Calculated properties

Q: What does r²SCAN give for NbMnAs (P-62m, #189) (remark: the magnetic order is undecided)?
A: The net magnetization is 0.31 μB/atom.

Task: estimate the r²SCAN result for Pd2PtCu (P4/nmm, #129) (remark: the magnetic order is undecided).
Answer: net magnetization 0.13 μB/atom

Task: estimate the r2SCAN+rVV10 result for Rb2Au3As2 (P-3m1, #164).
Answer: E_form -0.39 eV atom⁻¹

Task: estimate the r²SCAN result for KNb(BO3)2 (R-3m).
Answer: net magnetization 0.00 μB/atom

Experiment gives MnBr2 (CdI2 type, P-3m1) an ordered moment of 5 μB (for Mn).
Task: estimate the r2SCAN+U+rVV10 result for MnBr2 (Cmcm, #63).
Answer: largest atom-resolved magnetic moment 4.51 Bohr magnetons, magnetization 0.00 T and ferromagnetic stabilization energy relative to the lowest competing magnetic order -28.8 meV per magnetic atom

Task: estimate the r2SCAN+rVV10 result for RbFe2Te3 (Cmcm, #63).
Answer: atomic volume 31.4 A^3/atom

Task: estimate the r²SCAN result for Mn8Ni6Ge3 (Pm-3m).
Answer: atomic volume 14.0 A^3/atom

Q: What does derived from G0W0 from HSE06 give for Na3NCl6 (P-1, #2) (start: HSE06)?
A: The E_g(G0W0) − E_g(HSE06) is 2.26 eV.

Q: What does r²SCAN give for Th6Ni5Bi5Sb3 (R3m, #160)?
A: The net magnetization is 0.00 μB/atom.

As measured, SrAl2O4 (P21) has a formation enthalpy of -2338.9 kJ/mol, or -3.463 eV/atom (298 K).
Q: What does r²SCAN give for SrAl2O4 (R-3, #148)?
A: The E_form is -3.24 eV atom⁻¹.

Q: What does HSE06 give for KLi2PS4 (I-42m, #121)?
A: The computed minimum direct band gap is 3.47 eV.

Task: estimate the r2SCAN+rVV10 result for ZnAlS2Br (P3m1).
Answer: atomic volume 22.2 A^3/atom

Task: estimate the r²SCAN result for AgTe2 (P-42_1m, #113).
Answer: atomic volume 29.7 A^3/atom

Q: What does r2SCAN+U give for Rb5Mn6F17 (Immm, #71)?
A: The G-modulus is 29 GPa and the Young's modulus of elasticity is 74 GPa.

Task: estimate the PBE result for CaNi2Rh3 (P6/mmm, #191).
Answer: atomic volume 15.9 A^3/atom

Task: estimate the the RPA on formation and cohesion (on PBEsol's orbitals) result for Ni2ZnAl (P4/mmm, #123).
Answer: E_f (RPA) -0.44 eV atom⁻¹

Q: What does PBE give for Zr2CH (P3m1)?
A: The atomic volume is 13.3 A^3/atom.

Task: estimate the PBE result for D022 VNi3 (I4/mmm).
Answer: G-modulus 101.9 GPa and Young's modulus of elasticity 264 GPa

Q: What does r2SCAN+rVV10 give for AuMo2S4Cl (Pmm2, #25)?
A: The net magnetization is 0.00 μB/atom.

Q: What does r2SCAN+U give for FeRuF6 (R-3)?
A: The crystal density is 4.53 g/cm³ and the formation energy ΔE_cp relative to the most competing phases is 22 meV atom⁻¹.

Q: What does r2SCAN+rVV10 give for Rb3Cu3Br5Cl3 (Pmmm, #47) (NSP calculation)?
A: The E_form is -1.21 eV atom⁻¹.

Q: What does r2SCAN+rVV10 give for Ba2EuO3 (Cmcm)?
A: The crystal density is 7.03 g/cm³, the formation energy ΔE_cp relative to the most competing phases is 55 meV atom⁻¹, the cohesive energy (E_coh) is 5.44 eV atom⁻¹ and the total density of states (TDOS) at E_F is 0.23 per eV per atom.

Q: What does r²SCAN give for Li2CdGe (P4/nmm, #129)?
A: The E_form is -0.27 eV atom⁻¹.

Task: estimate the r²SCAN result for La2MgSi2 (P4/mbm).
Answer: E_form -0.72 eV atom⁻¹